Simulation summary

## plumbous bromide (PbBr2), 2D form
PBEsol results
mean electron mass: 0.32 electron masses